1. ordered InAs0.5P0.5(11-20) (P3m1), 4.2 Å slab: BLYP (remark: doubtful: it includes the strain energy of another functional's geometry) surface energy γ 0.26 J/m^2